DFT results

## initially bare Si(100), with buckled dimers (p(2×2)), then modified (added H: 3.4 per nm²), recoil ejection of H from the surface, kick along the outward normal to the H atom, which has 1 H-Si bond to the surface and is outermost, 1.18 nm² cell at 0 K, one trajectory after a recoil of 3.7 eV
r2SCAN molecular dynamics results
gain in potential energy (at 2.14 fs): 1.09 eV
gain in potential energy (at 4.94 fs): 2.46 eV
gain in potential energy (at 9.13 fs): 3.10 eV
gain in potential energy (at 15.1 fs): 3.36 eV

## rearranged amorphous SiO2 with F, one impact of a neutral 25 eV Xe atom, incident along the normal, on a line that passes 0.56 Å from F 1.4 Å below the top and 0.92 Å from Si 2.3 Å below the top, slab at 0 K, depths below the host's highest atom, negative above it
r2SCAN molecular dynamics results
remark: the total energy wasn't well conserved; one trajectory, not a mean; a learned potential made the glass
gain in potential energy (at 1.3 fs): -0.03 eV
gain in potential energy (at 11.6 fs): 0.09 eV
gain in potential energy (at 22.4 fs): 1.24 eV
gain in potential energy (at 33.9 fs): 4.48 eV
gain in potential energy (at 47.1 fs): 4.79 eV
gain in potential energy (at 63.3 fs): 9.59 eV

## NH2- and NH-terminated a-Si3N4 (rearranged structure), one impact of a neutral 25 eV O atom, incident along the normal, on a line that passes 1.12 Å from N 4.2 Å below the top and 0.41 Å from Si 5.2 Å below the top, slab at 0 K, depths below the host's highest atom, negative above it
r2SCAN molecular dynamics results
remark: one trajectory, not a mean; a learned potential made the glass
gain in potential energy (at 245.6 fs): 6.48 eV

## HF-modified a-HfO2 (2.5 HF per nm² added to the bare surface), recoil ejection of OH from the surface, kick along the outward normal to the group OH as a whole, which has 3 O-Hf bonds to the surface and whose O lies 1.76 Å below the highest atom, 1.19 nm² cell at 0 K, one trajectory after a recoil of 8.592 eV
r2SCAN molecular dynamics results
remark: a learned potential made the glass
gain in potential energy (at 62.18 fs): 6.31 eV
gain in potential energy (at 76.51 fs): 6.45 eV

## initially bare amorphous InGaZnO4, then modified (added HCl: 6.0 per nm²), recoil ejection of H2O from the surface, kick along the outward normal to the group H2O as a whole, which has 1 O-Ga bond to the surface and whose O lies 1.87 Å below the highest atom, 1.16 nm² cell at 0 K, one trajectory after a recoil of 2.936 eV
r2SCAN molecular dynamics results
remark: may be off, as the trajectory didn't conserve energy well; a learned potential made the glass
gain in potential energy (at 140.8 fs): 2.35 eV
gain in potential energy (at 169.3 fs): 2.40 eV
gain in potential energy (at 197.8 fs): 2.50 eV

## initially bare TiN(100), then modified (N replaced by O: 2.8 per nm²), recoil ejection of TiO from the surface, kick along the outward normal to the group TiO as a whole with ligands that it shared with its neighbours, which has 3 Ti-N, 1 Ti-O and 4 O-Ti bonds to the surface and whose Ti lies 0.22 Å below the highest atom, 0.71 nm² cell at 0 K, one trajectory after a recoil of 11.07 eV
r2SCAN molecular dynamics results
gain in potential energy (at 103.59 fs): 8.25 eV
gain in potential energy (at 128.36 fs): 8.64 eV

## Cl-covered Si0.5Ge0.5(100)(2×1) (two Cl per dimer, one on each atom), one impact of a neutral 15 eV Ar atom, incident along the normal, on a line that passes 0.53 Å from Cl 2.0 Å above the top and 1.22 Å from Ge at the top, slab at 0 K, depths below the host's highest atom, negative above it
r2SCAN molecular dynamics results
remark: one trajectory, not a mean
gain in potential energy (at 60.1 fs): 2.88 eV
gain in potential energy (at 74.8 fs): 5.08 eV
gain in potential energy (at 92.8 fs): 7.76 eV
gain in potential energy (at 107.8 fs): 8.20 eV
gain in potential energy (at 137.8 fs): 7.43 eV
gain in potential energy (at 152.8 fs): 7.79 eV

## initially bare α-Al2O3(0001), then modified (added HF: 0.7 per nm²), recoil ejection of F from the surface, kick along the outward normal to the F atom, which has 1 F-Al bond to the surface and is outermost, 1.37 nm² cell at 0 K, one trajectory after a recoil of 8.389 eV
r2SCAN molecular dynamics results
remark: the fragment may still share charge with the slab where its flight was stopped
gain in potential energy (at 6.05 fs): 1.61 eV
gain in potential energy (at 13.03 fs): 3.37 eV
gain in potential energy (at 19.8 fs): 4.48 eV
gain in potential energy (at 28.77 fs): 5.47 eV
gain in potential energy (at 39.27 fs): 6.00 eV

## Mo(110), with half a layer of O in threefold hollows (2×1), one impact of a neutral 25 eV Kr atom, incident along the normal, on a line that passes 0.97 Å from Mo 0.1 Å below the top and 1.70 Å from Mo at the top, slab at 0 K, depths below the host's highest atom, negative above it
r2SCAN molecular dynamics results
remark: one trajectory, not a mean
gain in potential energy (at 1.3 fs): -0.05 eV
gain in potential energy (at 9.8 fs): -0.05 eV
gain in potential energy (at 18.4 fs): 0.20 eV
gain in potential energy (at 27.1 fs): 1.42 eV
gain in potential energy (at 36.3 fs): 7.85 eV
gain in potential energy (at 40.7 fs): 12.43 eV

## monolayer of MoS2 with S replaced by Cl at 2.9 per nm², recoil ejection of MoCl from the surface, kick along the outward normal to the group MoCl as a whole with ligands that it shared with its neighbours, which has 4 Mo-S, 1 Mo-Cl and 2 Cl-Mo bonds to the surface and whose Mo lies 1.90 Å below the highest atom, 1.40 nm² cell at 0 K, one trajectory after a recoil of 14.76 eV
r2SCAN molecular dynamics results
gain in potential energy (at 12.87 fs): 2.65 eV
gain in potential energy (at 25.24 fs): 4.69 eV
gain in potential energy (at 40.58 fs): 5.21 eV
gain in potential energy (at 60.83 fs): 6.54 eV
gain in potential energy (at 78.66 fs): 6.92 eV
gain in potential energy (at 100.09 fs): 7.31 eV

## monoclinic ZrO2(-111), initially bare, with O replaced by 2 F at 0.8 per nm², recoil ejection of ZrF from the surface, kick along the outward normal to the group ZrF as a whole with ligands that it shared with its neighbours, which has 5 Zr-O, 1 Zr-F and 1 F-Zr bonds to the surface and whose Zr lies 1.15 Å below the highest atom, 1.33 nm² cell at 0 K, one trajectory after a recoil of 21.11 eV
r2SCAN molecular dynamics results
remark: may be off, as the trajectory didn't conserve energy well
gain in potential energy (at 105.12 fs): 12.40 eV
gain in potential energy (at 148.75 fs): 13.56 eV
gain in potential energy (at 211.45 fs): 13.11 eV
gain in potential energy (at 289.43 fs): 13.50 eV